B/P co-doped amorphous silica (3 B and 2 P per 14 Si, Si28B6P4O75 supercell), one CO molecule, in the ring of 5 Si, 1 B, 1 P and 7 O atoms forming one cell's bottleneck, centered 2.03 Å from the closest atom of the undeformed glass, with a closest contact of 2.41 Å between C and O by transition-state theory on r2SCAN+rVV10 (remark: not checked against measurements; the glass is a bond-switching model; uncertain by an order of magnitude or more; a real film may be far more permeable) → log₁₀[P/(mol m⁻¹ s⁻¹ Pa⁻¹)] (that cell, dilute gas, 25 °C) -27.8, log₁₀[P/(mol m⁻¹ s⁻¹ Pa⁻¹)] (that cell, dilute gas, 200 °C) -23.2, log₁₀[P/(mol m⁻¹ s⁻¹ Pa⁻¹)] (that cell, dilute gas, 400 °C) -20.8, log₁₀[P/(mol m⁻¹ s⁻¹ Pa⁻¹)] (that cell, dilute gas, 900 °C) -18.2
vitreous Ta2O5, one Ar atom, at one supercell's bottleneck, ringed by 5 Ta and 5 O atoms and centred 0.56 Å from the nearest atom of the empty host, with a closest Ar–O contact of 2.55 Å by transition-state theory on r2SCAN+rVV10 (remark: not checked against measurements; a learned potential made the glass; bonds of the glass change; uncertain by an order of magnitude or more; a real film may be far more permeable) → log₁₀[P/(mol m⁻¹ s⁻¹ Pa⁻¹)] (that cell, dilute gas, 25 °C) -64.3, log₁₀[P/(mol m⁻¹ s⁻¹ Pa⁻¹)] (that cell, dilute gas, 200 °C) -45.9, log₁₀[P/(mol m⁻¹ s⁻¹ Pa⁻¹)] (that cell, dilute gas, 400 °C) -36.6
vitreous SiO2, one HF molecule, at one supercell's bottleneck, ringed by 7 Si and 7 O atoms and centred 2.22 Å from the nearest atom of the empty host, with a closest H–O contact of 1.51 Å by transition-state theory on r2SCAN+rVV10 (remark: not checked against measurements; a learned potential made the glass; one of the path's saddles is unconfirmed, so the barrier may be too low; uncertain by an order of magnitude or more; a real film may be far more permeable) → log₁₀[P/(mol m⁻¹ s⁻¹ Pa⁻¹)] (that cell, dilute gas, 200 °C) -16.2, log₁₀[P/(mol m⁻¹ s⁻¹ Pa⁻¹)] (that cell, dilute gas, 400 °C) -15.9, log₁₀[P/(mol m⁻¹ s⁻¹ Pa⁻¹)] (that cell, dilute gas, 900 °C) -15.4
a-Si:H with 10 at.% H (H12Si108 model), one H2O molecule by transition-state theory on PBE0-D3(BJ) on r2SCAN+rVV10 geometries (remark: not checked against measurements; a learned potential made the glass; may hold only below about 10^4 Pa; for the intact gas, which may also react with the glass; uncertain by an order of magnitude or more; a real film may be far more permeable; in some cells the gas is partly an ion, which semilocal DFT favours, or a lower path may be missing, or what the saddle joins is unconfirmed, or one of the path's saddles is unconfirmed, so the barrier may be too low) → log10 P (P in mol m⁻¹ s⁻¹ Pa⁻¹, dilute gas, 25 °C, median of 5 cells) -58.5
a-SiOCN containing 11 at.% H (Si40O40N18C10H14 cell), one CO2 molecule, at one cell's bottleneck, in a ring of 8 Si, 1 C, 1 N and 6 O atoms, centred 1.93 Å from the nearest atom of the undisturbed glass, closest contact O to O 2.40 Å by transition-state theory on r2SCAN+rVV10 (remark: not checked against measurements; the glass is a bond-switching model; for the intact gas, which may also react with the glass; uncertain by an order of magnitude or more; a real film may be far more permeable) → log₁₀[P/(mol m⁻¹ s⁻¹ Pa⁻¹)] (that cell, dilute gas, 200 °C) -34.7, log₁₀[P/(mol m⁻¹ s⁻¹ Pa⁻¹)] (that cell, dilute gas, 400 °C) -29.2
phosphosilicate glass with one P to eight Si (modelled as Si32P4O74), one Ne atom, at one cell's bottleneck, in a ring of 5 Si, 1 P and 6 O atoms, centred 2.13 Å from the nearest atom of the undisturbed glass, closest contact Ne to O 2.40 Å by transition-state theory on r2SCAN+rVV10 (remark: not checked against measurements; the glass is a bond-switching model; uncertain by an order of magnitude or more; a real film may be far more permeable) → log₁₀[P/(mol m⁻¹ s⁻¹ Pa⁻¹)] (that cell, dilute gas, 25 °C) -22.7, log₁₀[P/(mol m⁻¹ s⁻¹ Pa⁻¹)] (that cell, dilute gas, 200 °C) -19.5, log₁₀[P/(mol m⁻¹ s⁻¹ Pa⁻¹)] (that cell, dilute gas, 400 °C) -17.8, log₁₀[P/(mol m⁻¹ s⁻¹ Pa⁻¹)] (that cell, dilute gas, 900 °C) -16.1
amorphous SiO2 with one OH group to six Si (modelled as Si36O75H6), one HCl molecule by transition-state theory on PBE0-D3(BJ) on r2SCAN+rVV10 geometries (remark: not checked against measurements; the glass is a bond-switching model; uncertain by an order of magnitude or more; a real film may be far more permeable; in some cells the top is approximate, as no saddle converged, or a lower path may be missing) → log10 P (P in mol m⁻¹ s⁻¹ Pa⁻¹, dilute gas, 200 °C, median of 5 cells) -24.1, log10 P (P in mol m⁻¹ s⁻¹ Pa⁻¹, dilute gas, 400 °C, median of 5 cells) -21.5
hydrogen-free a-SiOC containing 9 at.% carbon (Si42C10O64 cell), one HF molecule, at one supercell's bottleneck, ringed by 9 Si and 9 O atoms and centred 2.42 Å from the nearest atom of the empty host, with a closest H–O contact of 1.57 Å by transition-state theory on r2SCAN+rVV10 (remark: not checked against measurements; the glass is a bond-switching model; for the intact gas, which may also react with the glass; uncertain by an order of magnitude or more; a real film may be far more permeable) → log₁₀[P/(mol m⁻¹ s⁻¹ Pa⁻¹)] (that cell, dilute gas, 200 °C) -13.1, log₁₀[P/(mol m⁻¹ s⁻¹ Pa⁻¹)] (that cell, dilute gas, 400 °C) -13.6, log₁₀[P/(mol m⁻¹ s⁻¹ Pa⁻¹)] (that cell, dilute gas, 900 °C) -14.0
a-SiBCN containing 8 at.% H (Si28B24N54C8H10 cell), one Ar atom, at the bottleneck in one glass model, encircled by 4 Si, 3 B and 7 N atoms, centred 1.73 Å from the closest atom of the undistorted host, tightest contact 2.07 Å from guest Ar to host H by transition-state theory on r2SCAN+rVV10 (remark: not checked against measurements; the glass is a bond-switching model; uncertain by an order of magnitude or more; a real film may be far more permeable) → log₁₀[P/(mol m⁻¹ s⁻¹ Pa⁻¹)] (that cell, dilute gas, 200 °C) -60.5, log₁₀[P/(mol m⁻¹ s⁻¹ Pa⁻¹)] (that cell, dilute gas, 400 °C) -46.8
low-k organosilicate glass (SiCOH) with a 2:3 CH3:Si ratio (Si27C18O45H54 supercell), one HF molecule, at the bottleneck in one periodic cell, closest contact 1.87 Å between H of the gas and H of the glass, opening centred 2.19 Å from the nearest atom of the undisturbed structure by transition-state theory on r2SCAN+rVV10 (remark: not checked against measurements; the glass is a bond-switching model; a lower path may be missing; uncertain by an order of magnitude or more; a real film may be far more permeable) → log₁₀[P/(mol m⁻¹ s⁻¹ Pa⁻¹)] (that cell, dilute gas, 200 °C) -11.1, log₁₀[P/(mol m⁻¹ s⁻¹ Pa⁻¹)] (that cell, dilute gas, 400 °C) -11.6
vitreous Al3O3N, one H2 molecule by transition-state theory on rev-vdW-DF2 on r2SCAN+rVV10 geometries (remark: not checked against measurements; a learned potential made the glass; for the intact gas, which may also react with the glass; uncertain by an order of magnitude or more; a real film may be far more permeable) → log10 P (P in mol m⁻¹ s⁻¹ Pa⁻¹, dilute gas, 25 °C, median of 5 cells) -53.5, log10 P (P in mol m⁻¹ s⁻¹ Pa⁻¹, dilute gas, 200 °C, median of 5 cells) -38.9, log10 P (P in mol m⁻¹ s⁻¹ Pa⁻¹, dilute gas, 400 °C, median of 5 cells) -31.4
hydrogenated amorphous carbon with 36 atomic percent hydrogen (simulated as C96H54), one He atom by transition-state theory on rev-vdW-DF2 on r2SCAN+rVV10 geometries (remark: not checked against measurements; the glass is a bond-switching model; uncertain by an order of magnitude or more; a real film may be far more permeable) → log10 P (P in mol m⁻¹ s⁻¹ Pa⁻¹, dilute gas, 25 °C, median of 5 cells) -22.5, log10 P (P in mol m⁻¹ s⁻¹ Pa⁻¹, dilute gas, 200 °C, median of 5 cells) -19.1, log10 P (P in mol m⁻¹ s⁻¹ Pa⁻¹, dilute gas, 400 °C, median of 5 cells) -17.3
fluorosilicate glass (SiOF) with 7% F (modelled as Si36F8O68), one Kr atom, at one cell's bottleneck, in a ring of 11 Si and 11 O atoms, centred 1.65 Å from the nearest atom of the undisturbed glass, closest contact Kr to F 2.71 Å by transition-state theory on r2SCAN+rVV10 (remark: not checked against measurements; the glass is a bond-switching model; may hold only below about 10^5 Pa; uncertain by an order of magnitude or more; a real film may be far more permeable) → log₁₀[P/(mol m⁻¹ s⁻¹ Pa⁻¹)] (that cell, dilute gas, 25 °C) -37.3
vitreous HfO2, one He atom, at one supercell's bottleneck, ringed by 4 Hf and 4 O atoms and centred 1.38 Å from the nearest atom of the empty host, with a closest He–O contact of 1.94 Å by transition-state theory on r2SCAN+rVV10 (remark: not checked against measurements; a learned potential made the glass; bonds of the glass change; uncertain by an order of magnitude or more; a real film may be far more permeable) → log₁₀[P/(mol m⁻¹ s⁻¹ Pa⁻¹)] (that cell, dilute gas, 25 °C) -52.5, log₁₀[P/(mol m⁻¹ s⁻¹ Pa⁻¹)] (that cell, dilute gas, 200 °C) -38.0, log₁₀[P/(mol m⁻¹ s⁻¹ Pa⁻¹)] (that cell, dilute gas, 400 °C) -30.8
low-k organosilicate glass (SiCOH) with a 1:3 CH3:Si ratio (Si30C10O55H30 supercell), one triplet O2 molecule by transition-state theory on rev-vdW-DF2 on r2SCAN+rVV10 geometries (remark: not checked against measurements; the glass is a bond-switching model; the search can miss sites where the gas takes an electron or reacts; uncertain by an order of magnitude or more; a real film may be far more permeable; in some cells what the saddle joins is unconfirmed, or the top is approximate, as no saddle converged) → log10 P (P in mol m⁻¹ s⁻¹ Pa⁻¹, dilute gas, 25 °C, median of 5 cells) -21.4, log10 P (P in mol m⁻¹ s⁻¹ Pa⁻¹, dilute gas, 200 °C, median of 5 cells) -18.9, log10 P (P in mol m⁻¹ s⁻¹ Pa⁻¹, dilute gas, 400 °C, median of 5 cells) -17.5
carbon-doped oxide (SiCOH) with one CH3 per Si (amorphous Si22C22O33H66 model), one He atom by transition-state theory on rev-vdW-DF2 on r2SCAN+rVV10 geometries (remark: not checked against measurements; the glass is a bond-switching model; uncertain by an order of magnitude or more; a real film may be far more permeable; in some cells the top is approximate, as no saddle converged) → log10 P (P in mol m⁻¹ s⁻¹ Pa⁻¹, dilute gas, 25 °C, median of 5 cells) -16.6, log10 P (P in mol m⁻¹ s⁻¹ Pa⁻¹, dilute gas, 200 °C, median of 5 cells) -15.2, log10 P (P in mol m⁻¹ s⁻¹ Pa⁻¹, dilute gas, 400 °C, median of 5 cells) -14.5
hydrogenated amorphous silicon carbonitride (SiCN:H) with 39% H (modelled as Si36N22C28H54), one Kr atom, at one cell's bottleneck, centred 1.34 Å from the nearest atom of the undisturbed glass, closest contact Kr to H 2.40 Å by transition-state theory on r2SCAN+rVV10 (remark: not checked against measurements; the glass is a bond-switching model; uncertain by an order of magnitude or more; a real film may be far more permeable) → log₁₀[P/(mol m⁻¹ s⁻¹ Pa⁻¹)] (that cell, dilute gas, 25 °C) -52.8, log₁₀[P/(mol m⁻¹ s⁻¹ Pa⁻¹)] (that cell, dilute gas, 200 °C) -38.6, log₁₀[P/(mol m⁻¹ s⁻¹ Pa⁻¹)] (that cell, dilute gas, 400 °C) -31.4
amorphous TiO2, one H2O molecule by transition-state theory on rev-vdW-DF2 on r2SCAN+rVV10 geometries (remark: not checked against measurements; a learned potential made the glass; may hold only below about 10^1 Pa; for the intact gas, which may also react with the glass; uncertain by an order of magnitude or more; a real film may be far more permeable; in some cells the gas reacts beyond the saddle, or a lower path may be missing, or the gas only turns or shifts at the saddle) → log10 P (P in mol m⁻¹ s⁻¹ Pa⁻¹, dilute gas, 25 °C, median of 5 cells) -44.0
a-SiCN:H with 21 at.% H (modeled as Si46N32C26H28), one HCl molecule by transition-state theory on r2SCAN+rVV10 (remark: not checked against measurements; the glass is a bond-switching model; may hold only below about 10^2 Pa; for the intact gas, which may also react with the glass; may be too low, as a cell with no path isn't counted; uncertain by an order of magnitude or more; a real film may be far more permeable) → log10 of the permeability in mol/(m s Pa) (dilute gas, 25 °C, median from one cell) -30.0
amorphous SiO_x network with stoichiometry x = 1.75 (represented by Si40O70), one H2 molecule, at one supercell's bottleneck, ringed by 10 Si and 9 O atoms and centred 2.15 Å from the nearest atom of the empty host, with a closest H–O contact of 2.30 Å by transition-state theory on r2SCAN+rVV10 (remark: not checked against measurements; the glass is a bond-switching model; uncertain by an order of magnitude or more; a real film may be far more permeable) → log₁₀[P/(mol m⁻¹ s⁻¹ Pa⁻¹)] (that cell, dilute gas, 25 °C) -20.9, log₁₀[P/(mol m⁻¹ s⁻¹ Pa⁻¹)] (that cell, dilute gas, 200 °C) -18.0, log₁₀[P/(mol m⁻¹ s⁻¹ Pa⁻¹)] (that cell, dilute gas, 400 °C) -16.5, log₁₀[P/(mol m⁻¹ s⁻¹ Pa⁻¹)] (that cell, dilute gas, 900 °C) -14.9
vitreous Al2O3, one H2 molecule by transition-state theory on r2SCAN on r2SCAN+rVV10 geometries (remark: not checked against measurements; a learned potential made the glass; uncertain by an order of magnitude or more; a real film may be far more permeable) → log10 P (P in mol m⁻¹ s⁻¹ Pa⁻¹, dilute gas, 25 °C, median of 5 cells) -52.7, log10 P (P in mol m⁻¹ s⁻¹ Pa⁻¹, dilute gas, 200 °C, median of 5 cells) -38.3, log10 P (P in mol m⁻¹ s⁻¹ Pa⁻¹, dilute gas, 400 °C, median of 5 cells) -31.1
hydrogenated amorphous silicon carbide (SiC:H) with 42% H (modelled as Si40C44H60), one N2 molecule by transition-state theory on rev-vdW-DF2 on r2SCAN+rVV10 geometries (remark: not checked against measurements; the glass is a bond-switching model; uncertain by an order of magnitude or more; a real film may be far more permeable; in some cells the top is approximate, as no saddle converged) → log10 P (P in mol m⁻¹ s⁻¹ Pa⁻¹, dilute gas, 25 °C, median of 5 cells) -50.0, log10 P (P in mol m⁻¹ s⁻¹ Pa⁻¹, dilute gas, 200 °C, median of 5 cells) -37.2, log10 P (P in mol m⁻¹ s⁻¹ Pa⁻¹, dilute gas, 400 °C, median of 5 cells) -30.6
sp²-bonded amorphous phase of BN, one Kr atom, diffusion bottleneck in one simulation cell, ring of 7 B + 7 N, center 1.55 Å from the nearest unperturbed host atom, closest contact d(Kr–B) = 2.43 Å by transition-state theory on r2SCAN+rVV10 (remark: not checked against measurements; the glass is a bond-switching model; bonds of the glass change; uncertain by an order of magnitude or more; a real film may be far more permeable) → log₁₀[P/(mol m⁻¹ s⁻¹ Pa⁻¹)] (that cell, dilute gas, 25 °C) -94.3, log₁₀[P/(mol m⁻¹ s⁻¹ Pa⁻¹)] (that cell, dilute gas, 200 °C) -64.8, log₁₀[P/(mol m⁻¹ s⁻¹ Pa⁻¹)] (that cell, dilute gas, 400 °C) -49.9
amorphous organosilicate dielectric (SiCOH) with a CH2 bridge fraction of 0.25 (model composition Si32C16O48H32), one H2O molecule, at the bottleneck of one simulation cell, within a ring of 9 Si, 1 C and 8 O, centered 2.16 Å from the nearest atom of the unperturbed glass, shortest contact H···O 1.68 Å by transition-state theory on r2SCAN+rVV10 (remark: not checked against measurements; the glass is a bond-switching model; may hold only below about 10^4 Pa; uncertain by an order of magnitude or more; a real film may be far more permeable) → log₁₀[P/(mol m⁻¹ s⁻¹ Pa⁻¹)] (that cell, dilute gas, 25 °C) -22.5